Simulation summary

Formula & Symmetry & Functional & Result \\
\hline
SbTeSe & C2/m & r²SCAN+rVV10 & principal EFG component V$_{zz}$ at the Se site 24.2 ×10²¹ V/m²; (V$_{xx}$ − V$_{yy}$)/V$_{zz}$ at the Se site 0.08 \\
Cs$_5$H$_3$I$_2$ & C2/m & r²SCAN+rVV10 & principal EFG component V$_{zz}$ at the I site 1.56 ×10²¹ V/m²; (V$_{xx}$ − V$_{yy}$)/V$_{zz}$ at the I site 0.11; modulus of the iodine nuclear quadrupole coupling e²Qq/h 26.0 MHz; highest nuclear quadrupole resonance frequency of iodine 7.77 MHz \\
Cu$_2$FeSiS$_4$ & I-42m & r2SCAN & principal EFG component V$_{zz}$ at the Si site 0.20 ×10²¹ V/m²; (V$_{xx}$ − V$_{yy}$)/V$_{zz}$ at the Si site 0.06; principal EFG component V$_{zz}$ at the S site 9.52 ×10²¹ V/m²; (V$_{xx}$ − V$_{yy}$)/V$_{zz}$ at the S site 0.06; modulus of the sulfur nuclear quadrupole coupling e²Qq/h 16.0 MHz; highest nuclear quadrupole resonance frequency of sulfur 7.99 MHz \\
RbIn(SeO4)2 & R-3 & r2SCAN & principal EFG component V$_{zz}$ at the Rb site 4.89 ×10²¹ V/m²; (V$_{xx}$ − V$_{yy}$)/V$_{zz}$ at the Rb site 0.00; modulus of the rubidium nuclear quadrupole coupling e²Qq/h 15.8 MHz; highest nuclear quadrupole resonance frequency of rubidium 7.89 MHz; principal EFG component V$_{zz}$ at the In site -1.90 ×10²¹ V/m²; (V$_{xx}$ − V$_{yy}$)/V$_{zz}$ at the In site 0.00 \\
La$_4$As$_2$PSe & P2/m & r²SCAN+rVV10 & principal EFG component V$_{zz}$ at the P site 0.41 ×10²¹ V/m²; (V$_{xx}$ − V$_{yy}$)/V$_{zz}$ at the P site 0.73; principal EFG component V$_{zz}$ at the Se site -1.07 ×10²¹ V/m²; (V$_{xx}$ − V$_{yy}$)/V$_{zz}$ at the Se site 1 \\
Co2Ni & Immm & r2SCAN & principal EFG component V$_{zz}$ at the Co site -1.96 ×10²¹ V/m²; (V$_{xx}$ − V$_{yy}$)/V$_{zz}$ at the Co site 0.34; modulus of the cobalt nuclear quadrupole coupling e²Qq/h 19.9 MHz; highest nuclear quadrupole resonance frequency of cobalt 4.20 MHz; principal EFG component V$_{zz}$ at the Ni site 1.02 ×10²¹ V/m²; (V$_{xx}$ − V$_{yy}$)/V$_{zz}$ at the Ni site 0.49 \\
NaMgGaF$_6$ & P-31c & r2SCAN & principal EFG component V$_{zz}$ at the F site 7.78 ×10²¹ V/m²; (V$_{xx}$ − V$_{yy}$)/V$_{zz}$ at the F site 0.60 \\
CaAgAl$_3$ & I4mm & r2SCAN & principal EFG component V$_{zz}$ at the Ca site 1.61 ×10²¹ V/m²; (V$_{xx}$ − V$_{yy}$)/V$_{zz}$ at the Ca site 0.00; modulus of the calcium nuclear quadrupole coupling e²Qq/h 1.59 MHz; highest nuclear quadrupole resonance frequency of calcium 0.341 MHz; principal EFG component V$_{zz}$ at the Ag site -7.44 ×10²¹ V/m²; (V$_{xx}$ − V$_{yy}$)/V$_{zz}$ at the Ag site 0.00 \\
Na$_3$Ce$_2$ZrSe$_6$ & C2/m & r²SCAN+rVV10 & principal EFG component V$_{zz}$ at the Zr site 4.84 ×10²¹ V/m²; (V$_{xx}$ − V$_{yy}$)/V$_{zz}$ at the Zr site 0.46; modulus of the zirconium nuclear quadrupole coupling e²Qq/h 20.6 MHz; highest nuclear quadrupole resonance frequency of zirconium 5.95 MHz \\
Cs$_2$BaInBr$_5$ & Cmc2$_1$ & r²SCAN+rVV10 & principal EFG component V$_{zz}$ at the Ba site 4.24 ×10²¹ V/m²; (V$_{xx}$ − V$_{yy}$)/V$_{zz}$ at the Ba site 0.66; modulus of the barium nuclear quadrupole coupling e²Qq/h 24.2 MHz; highest nuclear quadrupole resonance frequency of barium 12.9 MHz; principal EFG component V$_{zz}$ at the In site -5.79 ×10²¹ V/m²; (V$_{xx}$ − V$_{yy}$)/V$_{zz}$ at the In site 0.04 \\
KNaMnO$_2$ & Cccm & r²SCAN+U & principal EFG component V$_{zz}$ at the Na site -1.85 ×10²¹ V/m²; (V$_{xx}$ − V$_{yy}$)/V$_{zz}$ at the Na site 0.81; modulus of the sodium nuclear quadrupole coupling e²Qq/h 4.65 MHz; highest nuclear quadrupole resonance frequency of sodium 2.57 MHz; principal EFG component V$_{zz}$ at the Mn site 4.16 ×10²¹ V/m²; (V$_{xx}$ − V$_{yy}$)/V$_{zz}$ at the Mn site 0.36 \\
Fr$_2$MgH$_4$ & I4/mmm & r2SCAN & principal EFG component V$_{zz}$ at the Fr site 6.64 ×10²¹ V/m²; (V$_{xx}$ − V$_{yy}$)/V$_{zz}$ at the Fr site 0.00; principal EFG component V$_{zz}$ at the Mg site -2.47 ×10²¹ V/m²; (V$_{xx}$ − V$_{yy}$)/V$_{zz}$ at the Mg site 0.00; modulus of the magnesium nuclear quadrupole coupling e²Qq/h 11.9 MHz; highest nuclear quadrupole resonance frequency of magnesium 3.56 MHz \\
NaTi2N3 & Cmcm & r2SCAN & principal EFG component V$_{zz}$ at the Na site -1.90 ×10²¹ V/m²; (V$_{xx}$ − V$_{yy}$)/V$_{zz}$ at the Na site 0.64; modulus of the sodium nuclear quadrupole coupling e²Qq/h 4.78 MHz; highest nuclear quadrupole resonance frequency of sodium 2.55 MHz; principal EFG component V$_{zz}$ at the Ti site 2.62 ×10²¹ V/m²; (V$_{xx}$ − V$_{yy}$)/V$_{zz}$ at the Ti site 0.30 \\
Ti$_2$Ru$_5$AlB$_2$ & P4/mbm & r2SCAN & principal EFG component V$_{zz}$ at the Ti site -1.73 ×10²¹ V/m²; (V$_{xx}$ − V$_{yy}$)/V$_{zz}$ at the Ti site 0.11; modulus of the titanium nuclear quadrupole coupling e²Qq/h 10.3 MHz; highest nuclear quadrupole resonance frequency of titanium 2.21 MHz; principal EFG component V$_{zz}$ at the Al site 0.65 ×10²¹ V/m²; (V$_{xx}$ − V$_{yy}$)/V$_{zz}$ at the Al site 0.00 \\
Ni$_2$PdGe$_2$ & Immm & r2SCAN & principal EFG component V$_{zz}$ at the Ni site 2.34 ×10²¹ V/m²; (V$_{xx}$ − V$_{yy}$)/V$_{zz}$ at the Ni site 0.39; modulus of the nickel nuclear quadrupole coupling e²Qq/h 9.15 MHz; highest nuclear quadrupole resonance frequency of nickel 4.69 MHz; principal EFG component V$_{zz}$ at the Pd site 6.77 ×10²¹ V/m²; (V$_{xx}$ − V$_{yy}$)/V$_{zz}$ at the Pd site 0.23 \\
Au$_7$Zn$_3$Ga & C2/m & r2SCAN & principal EFG component V$_{zz}$ at the Ga site 13.4 ×10²¹ V/m²; (V$_{xx}$ − V$_{yy}$)/V$_{zz}$ at the Ga site 0.62; modulus of the gallium nuclear quadrupole coupling e²Qq/h 55.3 MHz; highest nuclear quadrupole resonance frequency of gallium 29.4 MHz \\
CrI3 & C2/m & r²SCAN+U+rVV10 & principal EFG component V$_{zz}$ at the Cr site 0.22 ×10²¹ V/m²; (V$_{xx}$ − V$_{yy}$)/V$_{zz}$ at the Cr site 0.50; modulus of the chromium nuclear quadrupole coupling e²Qq/h 0.783 MHz; highest nuclear quadrupole resonance frequency of chromium 0.408 MHz \\
HfSiTe & P4/nmm & r²SCAN+rVV10 & principal EFG component V$_{zz}$ at the Hf site 3.96 ×10²¹ V/m²; (V$_{xx}$ − V$_{yy}$)/V$_{zz}$ at the Hf site 0.00; modulus of the hafnium nuclear quadrupole coupling e²Qq/h 323 MHz; highest nuclear quadrupole resonance frequency of hafnium 69.2 MHz; principal EFG component V$_{zz}$ at the Si site -6.07 ×10²¹ V/m²; (V$_{xx}$ − V$_{yy}$)/V$_{zz}$ at the Si site 0.00 \\
ScZrNi$_2$ & Amm2 & r2SCAN & principal EFG component V$_{zz}$ at the Sc site -0.78 ×10²¹ V/m²; (V$_{xx}$ − V$_{yy}$)/V$_{zz}$ at the Sc site 0.43; modulus of the scandium nuclear quadrupole coupling e²Qq/h 4.17 MHz; highest nuclear quadrupole resonance frequency of scandium 0.877 MHz; principal EFG component V$_{zz}$ at the Zr site 2.09 ×10²¹ V/m²; (V$_{xx}$ − V$_{yy}$)/V$_{zz}$ at the Zr site 0.03 \\
Ta$_2$V$_3$Cr & R-3m & r2SCAN & principal EFG component V$_{zz}$ at the Ta site -3.19 ×10²¹ V/m²; (V$_{xx}$ − V$_{yy}$)/V$_{zz}$ at the Ta site 0.00; modulus of the tantalum nuclear quadrupole coupling e²Qq/h 245 MHz; highest nuclear quadrupole resonance frequency of tantalum 52.4 MHz; principal EFG component V$_{zz}$ at the V site 2.61 ×10²¹ V/m²; (V$_{xx}$ − V$_{yy}$)/V$_{zz}$ at the V site 0.25 \\
Ca$_3$Zn$_8$In & R3m & r2SCAN & principal EFG component V$_{zz}$ at the In site -2.26 ×10²¹ V/m²; (V$_{xx}$ − V$_{yy}$)/V$_{zz}$ at the In site 0.00; modulus of the indium nuclear quadrupole coupling e²Qq/h 42.2 MHz; highest nuclear quadrupole resonance frequency of indium 7.03 MHz \\
Ba$_3$Co$_4$Si$_{16}$ & I4/mmm & r2SCAN & principal EFG component V$_{zz}$ at the Co site -0.97 ×10²¹ V/m²; (V$_{xx}$ − V$_{yy}$)/V$_{zz}$ at the Co site 0.30; modulus of the cobalt nuclear quadrupole coupling e²Qq/h 9.88 MHz; highest nuclear quadrupole resonance frequency of cobalt 2.10 MHz \\
Li$_3$Gd(BO$_3$)$_2$ & P2$_1$/c & r2SCAN & principal EFG component V$_{zz}$ at the Gd site -12.6 ×10²¹ V/m²; (V$_{xx}$ − V$_{yy}$)/V$_{zz}$ at the Gd site 0.65; modulus of the gadolinium nuclear quadrupole coupling e²Qq/h 386 MHz; highest nuclear quadrupole resonance frequency of gadolinium 206 MHz \\
FeNi12Al3 & P4/mmm & r2SCAN & principal EFG component V$_{zz}$ at the Fe site 0.51 ×10²¹ V/m²; (V$_{xx}$ − V$_{yy}$)/V$_{zz}$ at the Fe site 0.00 \\